CoMoN2 [P63/mmc], double counting: following, bands: r2scan, kelvin: 600 by r2SCAN+DMFT at 600 K, paramagnetic, with an assumed rate for phonons → ρ_DMFT(600 K) 172 μΩ-cm
FeMnSi4 [P4/mmm] by r2SCAN+DMFT at 600 K with a fixed double counting, paramagnetic, with an assumed rate for phonons (remark: with mostly assumed scattering) → ρ_DMFT(600 K) 121 μΩ-cm, S (DMFT, 600 K) -6 μV K⁻¹
TbFe6Ge4 [R-3m], double counting: fixed, bands: r2scan, kelvin: 600 by r2SCAN+DMFT at 600 K with a fixed double counting, paramagnetic, with an assumed rate for phonons → ρ_DMFT(600 K) 157 μΩ-cm
C38-type AlMnGe, double counting: fixed, bands: r2scan, kelvin: 600 by r2SCAN+DMFT at 600 K with a fixed double counting, paramagnetic, with an assumed rate for phonons → ρ_DMFT(600 K) 312 μΩ-cm, Seebeck coefficient S of the paramagnetic phase at T = 600 K from DMFT -11 μV K⁻¹
LiFe3AlSi3N8 [P-4], double counting: fixed, bands: r2scan, kelvin: 600 by r2SCAN+DMFT at 600 K with a fixed double counting, paramagnetic, with an assumed rate for phonons → ρ_DMFT(600 K) 1096 μΩ-cm, Seebeck coefficient S of the paramagnetic phase at T = 600 K from DMFT 8 μV K⁻¹
Ga4Mn12Ba4K3As16 [P-3m1], double counting: fixed, bands: r2scan, kelvin: 600 by r2SCAN+DMFT at 600 K with a fixed double counting, paramagnetic, with an assumed rate for phonons → ρ_DMFT(600 K) 2189 μΩ-cm, Seebeck coefficient S of the paramagnetic phase at T = 600 K from DMFT 103 μV K⁻¹
Ni3LiO4 [Pm-3m], double counting: following, bands: r2scan, kelvin: 600 by r2SCAN+DMFT at 600 K, paramagnetic, with an assumed rate for phonons → ρ_DMFT(600 K) 284 μΩ-cm
TiTa4Fe6Sb5 [R3m] by r2SCAN+DMFT at 600 K with a fixed double counting, paramagnetic, with an assumed rate for phonons → ρ_DMFT(600 K) 2400 μΩ-cm
Al4Ru4Co4MnSc3 [P-43m], double counting: fixed, bands: r2scan, kelvin: 600 by r2SCAN+DMFT at 600 K with a fixed double counting, paramagnetic, with an assumed rate for phonons (remark: with mostly assumed scattering) → ρ_DMFT(600 K) 52 μΩ-cm, S (DMFT, 600 K) -5 μV K⁻¹
FeMn8Ge7N16 [P2] by r2SCAN+DMFT at 600 K with a fixed double counting, paramagnetic, with an assumed rate for phonons → ρ_DMFT(600 K) 2211 μΩ-cm, Seebeck coefficient S of the paramagnetic phase at T = 600 K from DMFT -21 μV K⁻¹
Rh3Cr [P63/mmc], double counting: fixed, bands: r2scan, kelvin: 600 by r2SCAN+DMFT at 600 K with a fixed double counting, paramagnetic, with an assumed rate for phonons (remark: with mostly assumed scattering) → ρ_DMFT(600 K) 30 μΩ-cm
Ba3PbNiCrRe2O12 [R3m], double counting: following, bands: r2scan, kelvin: 600 by r2SCAN+DMFT at 600 K, paramagnetic, with an assumed rate for phonons (remark: with mostly assumed scattering) → ρ_DMFT(600 K) 339 μΩ-cm, S (DMFT, 600 K) -28 μV K⁻¹
Al3Mn4Si5 [P4mm], double counting: fixed, bands: r2scan, kelvin: 600 by r2SCAN+DMFT at 600 K with a fixed double counting, paramagnetic, with an assumed rate for phonons (remark: with mostly assumed scattering) → ρ_DMFT(600 K) 438 μΩ-cm
TcIrMg2O6 [Pc], double counting: following, bands: r2scan, kelvin: 600 by r2SCAN+DMFT at 600 K, paramagnetic, with an assumed rate for phonons (remark: with mostly assumed scattering) → ρ_DMFT(600 K) 309 μΩ-cm, S (DMFT, 600 K) 26 μV K⁻¹
monoclinic VO2 [P21/c] by r2SCAN+DMFT at 600 K, paramagnetic, with an assumed rate for phonons → ρ_DMFT(600 K) 168 μΩ-cm
Al2NiMn2B2 [P2/m], double counting: fixed, bands: r2scan, kelvin: 600 by r2SCAN+DMFT at 600 K with a fixed double counting, paramagnetic, with an assumed rate for phonons (remark: with mostly assumed scattering) → ρ_DMFT(600 K) 190 μΩ-cm
Fe2Mn2AsSe2 [P21/m], double counting: fixed, bands: r2scan, kelvin: 600 by r2SCAN+DMFT at 600 K with a fixed double counting, paramagnetic, with an assumed rate for phonons → ρ_DMFT(600 K) 519 μΩ-cm, Seebeck coefficient S of the paramagnetic phase at T = 600 K from DMFT -25 μV K⁻¹
Ni2Sm2Sr2TlO9 [Fmm2] by r2SCAN+DMFT at 600 K, paramagnetic, with an assumed rate for phonons → ρ_DMFT(600 K) 1316 μΩ-cm, S (DMFT, 600 K) -5 μV K⁻¹
Mn6Fe7 [R-3m] by r2SCAN+DMFT at 600 K with a fixed double counting, paramagnetic, with an assumed rate for phonons → ρ_DMFT(600 K) 112 μΩ-cm, S (DMFT, 600 K) -6 μV K⁻¹